Calculated properties

[r2SCAN meta-GGA] Al at the coincidence interface of Ir(111) with β-Si3N4(0001), one solute atom per 1.60 nm², matched at 25:3 surface cells, rotated by 30°, Si3N4 strained by 3.2% and 3.2% (remark: this method missed its lab check; an idealized interface, with no sites tried inside the Si3N4; may not be fully relaxed): change in ideal work of separation per segregant atom, Rice-Wang thermodynamic model, segregant on the Ir fracture surface (negative if embrittling) = 0.26 eV, work of separation with solute minus that without, per area (solute on the Ir side of the fracture) = 0.03 J/m2
[r2SCAN+rVV10] In-doped wurtzite GaN with In on 33.3% of cation sites, (0001)-oriented film at -3% biaxial strain, single Ga32In16N48 special quasirandom structure: average Bader charge of Ga = 1.67 e, average Bader charge of In = 1.57 e, average Bader charge of N = -1.63 e
[r2SCAN on HSE06 geometries] α-quartz SiO2 (P3221), Ga substitutional on Si (Ga_Si), +1 charge state, S = 1, near-C1 symmetry (remark: HSE06, which gave the structure, may spread the hole too far): total spin population on the Ga atoms = -0.01 electrons, total spin population on the O atoms = 2.06 electrons, total spin population on the Si atoms = -0.04 electrons
[RPBE//r2SCAN+rVV10] bulk solid InF3 (R-3c), etch reaction InF3(s) + 3 HCOOH(g) → In(HCOO)3(g) + 3 HF(g) (remark: only r2SCAN+rVV10 has a lab check's verdict): overall energy of reaction per atom etched = 1.09 eV
[ωB97M-V/SMD//B3LYP-D4 with no outer waters] reaction [Sb(OH)4]⁻ + H3PO4 ⇌ [Sb(HPO4)(OH)2(H2O)]⁻ + H2O in aqueous solution, ligand, in any protonation state: phosphate (remark: not checked against measurements, and ωB97M-V/SMD's mean absolute error on binding constants is 8.1 log units): log10 equilibrium constant (25 °C) = 14.6, ΔrG⦵(25 °C) = -83.5 kJ/mol
[RPBE//rev-vdW-DF2] cyclo[CH2CH2CH2CH2CH2CH]* → cyclo[CH2CH2CH2CH2CHCH]* + H* on N/Ti-terminated TiN(100): energy barrier for the surface reaction from the adsorbed initial state = 1.25 eV
[ωB97X-D3(BJ)] gaseous InMe(OH)2⁻, doublet, anion of: dihydroxo(methyl)indium: minimum Hirshfeld Nα − Nβ for one hydroxo ligand = 0.07, max. Hirshfeld spin on one OH ligand = 0.08
[HSE06 on r2SCAN geometries] amorphous In-Ga-Zn-O (In:Ga:Zn = 2:2:1), Zn atom (neighbours O at 1.90, 2.02, 2.07 and 2.11 Å; nearest metal In at 3.07 Å; 3.83 Å from the defect) at interstitial H (charge +1; as a hydroxyl; nearest metals Ga at 2.2 Å, Ga at 2.5 Å, Ga at 2.7 Å, In at 2.8 Å and Ga at 3.3 Å) (remark: such values missed their lab check; a learned potential made the glass): C_Q (e²qQ/h) of ⁶⁷Zn = 34.7 MHz, EFG asymmetry parameter η = 0.51